First-principles data

With DFT-LDA, we obtain for Ni5PdSi3 (space group Amm2) (remark: doubtful: it includes the strain energy of another functional's geometry) an enthalpy of mixing ΔH_mix from the P-62m end members Pd2Si and Ni2Si of 49.77 meV/atom.